{"formula": "bare (100) face of TiN", "case": "bis(cyclopentadienyl)ruthenium adsorbed on a full inhibitor layer of trimethoxy(propyl)silane (bound by Si(nPr)(OMe)3 → SiC5H13O2* + CH3O*; 1.7 per nm²), lateral cell area: 1.78 nm²", "xc": "r2SCAN+rVV10", "nearest-neighbor distance from the molecule's H to inhibitor O [Å]": 2.15, "Δz of the precursor's Ru from the undisturbed layer's top heavy atom, positive above it [Å]": 1.2, "Bader charge of the adsorbate [e]": -0.01}
{"formula": "amorphous TiO2 with 4.1 OH/nm²", "case": "tricarbonyl(trimethylenemethane)ruthenium adsorbed on a full inhibitor layer of trimethoxy(propyl)silane (bound by Si(nPr)(OMe)3 + H* → SiC5H13O2* + CH4O; 2.0 per nm²), lateral cell area: 1.46 nm²", "xc": "r2SCAN+rVV10", "remark": "one patch of a glass that a learned potential made", "nearest-neighbor distance from the molecule's H to inhibitor O [Å]": 2.47, "Δz of the precursor's Ru from the undisturbed layer's top heavy atom, positive above it [Å]": 0.1, "Bader charge of the adsorbate [e]": 0.00}
{"formula": "amorphous SiO2 with 4.1 OH/nm²", "case": "bis(cyclopentadienyl)ruthenium adsorbed on a full inhibitor layer of acetic acid (bound by AcOH + OH* → C2H3O2* + H2O; 3.4 per nm²), lateral cell area: 1.45 nm²", "xc": "r2SCAN+rVV10", "remark": "one patch of a glass that a learned potential made; the slab has a lower form", "nearest-neighbor distance from the molecule's H to inhibitor O [Å]": 2.54, "Δz of the precursor's Ru from the undisturbed layer's top heavy atom, positive above it [Å]": 0.3, "Bader charge of the adsorbate [e]": 0.02}
{"formula": "amorphous Al2O3 with 7.2 OH/nm²", "case": "bis(ethylbenzene)molybdenum adsorbed on a full inhibitor layer of acetic acid (bound by AcOH + OH* → C2H3O2* + H2O; 5.4 per nm²), lateral cell area: 1.11 nm²", "xc": "r2SCAN+rVV10", "remark": "one patch of a glass that a learned potential made; the reference layer relaxed to a lower form; the slab has a lower form", "nearest-neighbor distance from the molecule's H to inhibitor O [Å]": 2.30, "Δz of the precursor's Mo from the undisturbed layer's top heavy atom, positive above it [Å]": 2.8, "Bader charge of the adsorbate [e]": 0.02}
{"formula": "clean (0001) facet of Ru", "case": "bis(ethylcyclopentadienyl)ruthenium adsorbed on a full inhibitor layer of butanal (bound by butanal → C4H7O* + ½ H2; 3.8 per nm²), less one molecule per cell,, lateral cell area: 1.57 nm²", "xc": "r2SCAN+rVV10", "remark": "the inhibitors move aside, over an unknown barrier", "nearest-neighbor distance from the molecule's H to inhibitor O [Å]": 2.21, "Δz of the precursor's Ru from the undisturbed layer's top heavy atom, positive above it [Å]": 1.0, "Bader charge of the adsorbate [e]": -0.01}
{"formula": "non-crystalline Si3N4 with 4.3 surface NH2 and 4.3 surface NH per square nanometer", "case": "methoxo(methyl)bis(methylcyclopentadienyl)hafnium adsorbed on a full inhibitor layer of acetylacetone (enol) (bound by Hacac + NH2* → C5H7O2* + NH3; 3.4 per nm²), lateral cell area: 1.16 nm²", "xc": "r2SCAN+rVV10", "remark": "one patch of a glass that a learned potential made; the slab has a lower form", "nearest-neighbor distance from the molecule's H to inhibitor O [Å]": 2.40, "Δz of the precursor's Hf from the undisturbed layer's top heavy atom, positive above it [Å]": 2.8, "Bader charge of the adsorbate [e]": 0.00}
{"formula": "clean (110) facet of W", "case": "tetrakis(dimethylamido)hafnium adsorbed on a full inhibitor layer of butanal (bound by butanal → C4H7O* + ½ H2; 4.0 per nm²), lateral cell area: 1.48 nm²", "xc": "r2SCAN+rVV10", "nearest-neighbor distance from the molecule's H to inhibitor O [Å]": 2.33, "Δz of the precursor's Hf from the undisturbed layer's top heavy atom, positive above it [Å]": 2.5, "Bader charge of the adsorbate [e]": 0.03}
{"formula": "amorphous HfO2 with 6.7 OH/nm²", "case": "bis(ethylcyclopentadienyl)ruthenium adsorbed on a full inhibitor layer of acetic acid (bound by AcOH + OH* → C2H3O2* + H2O; 6.7 per nm²), lateral cell area: 1.19 nm²", "xc": "r2SCAN+rVV10", "remark": "one patch of a glass that a learned potential made", "nearest-neighbor distance from the molecule's H to inhibitor O [Å]": 2.37, "Δz of the precursor's Ru from the undisturbed layer's top heavy atom, positive above it [Å]": 1.7, "Bader charge of the adsorbate [e]": 0.02}